Task: estimate the SOGGA result for Ta2NiAl3 (space group #194) (at 20 GPa).
Answer: density of states within about 0.4 eV of the Fermi level 0.395 states/eV per atom